First-principles data

r²SCAN+D3(BJ) gives the monoclinic Al3B2P4As(0 1 0) surface (Cm) (5.3 Å slab) a surface energy γ of 1.22 J m⁻².
DFT-PBEsol gives the orthorhombic Pt2La3Ca(1 1 0) surface (Pmc2_1) (8.6 Å slab) an average nearest-neighbor distance ⟨dNN⟩ of 2.866 Å, a film thickness (nucleus to nucleus) of 7.511 Å and a closest atom–atom distance of 2.820 Å.
DFT-HSE06 predicts that Sb substituting for Cu in Cu2SiS3 (Cmc21) (1 in 12) has a substitution energy of 3.19 eV.
rVV10 gives monoclinic ordered CdI1.25Br0.75 (Pm) (remark: doubtful: it relaxed to a cell whose proportions differ from the given one's by over 8%) a bulk modulus K of 21 GPa.
DFT-PBEsol predicts that neutral sulfur on the thallium site (S_Tl) in monoclinic Tl2ThLi2S4 (C2/m) (supercell size: 36 atoms) has a cell spin magnetic moment of 0.919 μB and a maximum site-projected spin moment of 0.146 μB.
DFT-PBEsol predicts that the (110) surface of HoAu2In (Fm-3m) (9.8 Å film) has an electronic density of states near the Fermi level (within about 0.2 eV) of 1.422 states/eV per atom, a spin polarisation near the Fermi level of -60.66 % and a maximum site-projected spin moment of 3.569 μB.
HISS gives a neutral oxygen vacancy (V_O) (next to 3 Cu and 1 Mg) in orthorhombic Cu2MgO4 (Imma) (supercell size: 28 atoms) a cell spin magnetic moment of 6 μB and a maximum site-projected spin moment of 1.008 μB.
HSEsol gives SrGeP2O8 (C2/m) a calculated largest Eg near the Fermi energy of 6.638 eV and a calculated highest occupied to lowest unoccupied eigenvalue gap of 6.638 eV.
DFT-r2SCAN predicts that hexagonal Co2Ir (P-6m2) (remark: not the ground state; doubtful; without LO-TO splitting) has a highest-frequency Γ mode without LO–TO splitting of 277 cm^-1.
DFT-PBEsol gives HgZn2SSe2 (P1) (remark: doubtful: it relaxed to a cell whose proportions differ from the given one's by over 8%) a Voigt–Reuss–Hill shear modulus of 24.26 GPa, an aggregate Young's modulus Y (VRH) of 64.55 GPa, a ν_VRH of 0.331, a speed of sound (longitudinal, polycrystalline) of 3.918 km s⁻¹, an aggregate shear-wave velocity VS of 1.971 km s⁻¹ and a Debye temperature (elastic) of 231.0 K.
rev-vdW-DF2 gives trigonal GeSeTe (P3m1) a ΔHf of -0.03 eV atom⁻¹.
DFT-PBEsol predicts that neutral interstitial fluorine (F_i) in tetragonal Ca4GeSe5 (I4) (supercell size: 30 atoms) has a cell spin magnetic moment of 0.931 μB and a maximum site-projected spin moment of 0.147 μB.